{"compound": "LaAlTa2O8", "space_group": "P2/m", "method": "r2SCAN+rVV10", "remark": "doubtful", "electron effective mass [m_0]": 1.02}
{"compound": "t-HfO2", "experimental value": "HfO2 (amorphous): band gap 5.7 eV (electron energy loss spectroscopy)", "method": "N12-SX", "computed electronic band gap [eV]": 6.62}
{"compound": "BiGaO3", "space_group": "Cm", "method": "DFT (r2SCAN)", "E_form [eV per atom]": -1.67}
{"compound": "Ba2CuO2F2", "space_group": "I4/mmm", "system": "+1.8% shear strain between [110] and [001]", "method": "DFT (r2SCAN)", "lowest zone-centre optic mode frequency (negative when imaginary) [cm^-1]": 83.56}
{"compound": "weberite Sr2Sb2O7", "method": "HLE17", "computed minimum direct band gap [eV]": 2.188}
{"compound": "MgAg2GeS4", "space_group": "I-42m", "method": "vdW-DF3-opt1", "E_form [eV per atom]": -0.61}
{"compound": "InSnS3", "space_group": "P-31m", "method": "HSE06+D3(BJ)", "E_form [eV per atom]": -0.55}
{"compound": "PdSiS3", "space_group": "C2/m", "system": "[010] axis strained uniaxially by -1.5%", "method": "DFT (LDA)", "ΔE vs. the undeformed cell [meV per atom]": 1.904, "axial stress under uniaxial loading (tensile positive) [GPa]": -2.118}
{"compound": "Al3P2As", "space_group": "P3m1", "system": "[1-100] axis strained uniaxially by +0.75%", "method": "DFT-PBEsol", "ΔE vs. the undeformed cell [meV per atom]": 0.400, "axial stress under uniaxial loading (tensile positive) [GPa]": 0.876}
{"compound": "CuAgAl2C2O2Cl8", "space_group": "P1", "method": "r2SCAN-L", "remark": "doubtful: it includes the strain energy of another functional's geometry", "energy of mixing ΔE_mix (reference states: CuAlCOCl4 and AgAlCOCl4, both in space group P-1) [meV per atom]": 3.408}
{"compound": "AuCd2AlSe4", "space_group": "I-42m", "system": "on the lattice of AgCd2AlSe4", "method": "hybrid DFT (HSE06)", "computed electronic band gap [eV]": 1.16}
{"compound": "Mg3ZnO4", "space_group": "Pm-3m", "system": "+1% biaxial strain in the (001) plane", "method": "DFT (r2SCAN)", "average lattice thermal conductivity at 300 K [W m⁻¹ K⁻¹]": 21.77, "κL perpendicular to c at 300 K [W m⁻¹ K⁻¹]": 21.31, "c-axis lattice thermal conductivity at 300 K [W m⁻¹ K⁻¹]": 22.69, "average lattice thermal conductivity of the isotopically pure crystal at 300 K [W m⁻¹ K⁻¹]": 22.52}